Simulation summary

compound & symmetry & theory & γ [mJ/(mol K²)] \\
\hline
AuBiTi6 & Pm-3 & PBEsol with the coupling to phonons & 19.54 \\
Au2Ge2Sr & I4/mmm & PBEsol with the coupling to phonons & 6.28 \\
Ca2GaSi3 & P3m1 & PBEsol with the coupling to phonons & 11.42 \\
B2LaN2Th & Amm2 & PBEsol with the coupling to phonons & 3.49 \\
Bi3HgRh2 & Fmm2 & PBEsol with the coupling to phonons & 9.37 \\
AuPbRa2 & Fm-3m & PBEsol with the coupling to phonons & 13.88 \\
LiScSi & P4/nmm & PBEsol with the coupling to phonons & 3.56 \\
Ra2Pt2Ag & Immm & PBEsol with the coupling to phonons & 5.54 \\
ScPtCu4 & F-43m & PBEsol with the coupling to phonons & 17.04 \\
CNb6O2 & P-31m & PBEsol with the coupling to phonons & 20.82 \\
ZnZr3 & P4/mmm & PBEsol with the coupling to phonons & 16.97 \\
GeRhZr & P-62m & PBEsol with the coupling to phonons & 10.93 \\
B2Ir3La & P6/mmm & PBEsol with the coupling to phonons & 7.80 \\
C2TiW & R-3m & PBEsol with the coupling to phonons & 5.05 \\
Al7Sc & Fm-3m & PBEsol with the coupling to phonons & 15.28 \\
H2Hf2Pd & I4/mmm & PBEsol with the coupling to phonons & 14.51 \\
Na2PtAg3 & R-3m & PBEsol with the coupling to phonons & 4.28 \\
Hg3Th & P63/mmc & PBEsol with the coupling to phonons & 6.76 \\
Hf2TlC & P63/mmc & PBEsol with the coupling to phonons & 2.55 \\
Zr4RhCu & P4/nbm & PBEsol with the coupling to phonons & 18.51 \\
BBeHf & Pmmm & PBEsol with the coupling to phonons & 4.39 \\
ZrNbB2 & Amm2 & PBEsol with the coupling to phonons & 4.41 \\
GeLiRh2 & Fm-3m & PBEsol with the coupling to phonons & 2.72 \\
Cu3Au-type InLa3 & - & PBEsol with the coupling to phonons & 42.83 \\